Computed values

Compound & Space group & System & Functional & Remark & Result & measured \\
\hline
(11-20) CaHfO2F2 surface & No. 160 & 5.5 Å film & PBEsol & - & average distance from each atom to its closest neighbor 2.046 Å; extent of the slab's atomic coordinates along the surface normal 7.107 Å; shortest interatomic distance d_min 1.914 Å & - \\
SnGeSeTe & R3m & (11-20) surface, 4.2 Å film & MS2 & - & CBM depth below vacuum 3.95 eV & - \\
NbAs (niobium monoarsenide) & No. 109 & (110) facet, 6.1 Å film & LDA & - & E_vac − EF 4.12 eV & - \\
Si2CGe & R3m & P substituting for Si (next to 1 Ge and 3 Si), 1 in 14 & r2SCAN & - & lattice constant a 3.531 Å; unit-cell parameter c 17.53 Å; ⟨dNN⟩ (dopant site, 4-fold coordination) 2.279 Å; change in average atomic volume -0.590 % & - \\
ordered Hf0.25Zr0.75O2 & No. 1 & - & PBEsol & - & formation energy from the elements -3.52 eV atom⁻¹ & - \\
beta-carborundum & - & - & MACE-MPA-0+D3(BJ) (machine-learned potential) & - & bulk modulus K 222 GPa & bulk modulus 211 GPa (B3, derived from elastic constants) \\
GaSe (gallium monoselenide) & - & neutral point defect V_Ga in a sheet, 32-atom cell & r2SCAN & doubtful & cell spin magnetic moment 0.499 Bohr magnetons; highest spin magnetic moment among all atomic sites 0.053 Bohr magnetons & - \\
Hg4Te3Se & P-43m & - & Stillinger-Weber (force field) & - & Voigt–Reuss–Hill shear modulus 15.23 GPa; Young's modulus E in the Hill approximation 41.01 GPa; maximum zone-centre phonon frequency ω_max of the modelled cell 198.0 cm⁻¹; ΔH_mix relative to HgTe (F-43m) and HgSe (F-43m) 5.745 meV/atom; polycrystalline Poisson's ratio ν (Hill average) 0.346; aggregate compressional wave velocity VP 2.820 km s⁻¹ & - \\
InGa2AlO6 & R3 & - & PBEsol & - & formation energy from the elements -2.11 eV atom⁻¹ & - \\
ZnGaPS & No. 160 & point defect N_S, 1 in 7 & vdW-DF2 & doubtful: it includes the strain energy of another functional's geometry & substitution energy 2.56 eV & - \\
(100) ordered Hf0.5Ti0.5O2 surface & No. 119 & 3.9 Å film & HSE06 & - & calculated direct band gap 5.614 eV & - \\
Al3NPSb & No. 8 & - & r2SCAN+D3(BJ) & - & density of states within about 0.2 eV of the Fermi energy 0.131 states/eV per atom & - \\
AgCu2Cl3 & No. 119 & - & HSE06 & - & calculated electronic band gap 2.07 eV & - \\
NbZrO4 & No. 115 & point defect F_O (next to 2 Zr), 1 in 16 & PBE & - & unit-cell parameter c 5.291 Å; ⟨dNN⟩ (dopant site, 2-fold coordination) 2.086 Å; change in average atomic volume 2.805 % & - \\
TaMoSe4 & No. 187 & neutral point defect V_Se (next to 3 Ta), 24-atom cell, from the pure elements & PET-OMAD-S (machine-learned potential) & doubtful: it includes the strain energy of another functional's geometry & E_f 2.84 eV & - \\
Bi2InSbS2Te4 & - & neutral point defect Bi_S (next to 3 Bi, 2 In and 1 Sb) in a sheet, 20-atom cell & PBEsol & doubtful & E_vac − EF 5.01 eV & - \\